Within r²SCAN, AlN (aluminium nitride) (P6_3mc, hexagonal) (wurtzite-type, compressed along [0001] with transverse and shear stresses relaxed to zero) is found to have a distance between the Al-N neighbours that the load stretches most (at 8.6% compressive strain) of 1.877 Å, a distance between the Al-N neighbours that the load stretches most (at 9% compressive strain) of 1.878 Å, a distance between the Al-N neighbours that the load stretches most (at 9.5% compressive strain) of 1.878 Å and a distance between the Al-N neighbours that the load stretches most (at 10% compressive strain) of 1.878 Å.